Calculations on NaNbO3 (Pnma) with WC yield a theoretical band gap of 2.04 eV. Experimentally, NaNbO3 (Pbcm) has a band gap of 3.4 eV (approximate typical value).

With AM05, we obtain for AgO3Ta (Pm-3m, #221) (lattice fixed to that of KTaO3) a theoretical band gap of 1.67 eV.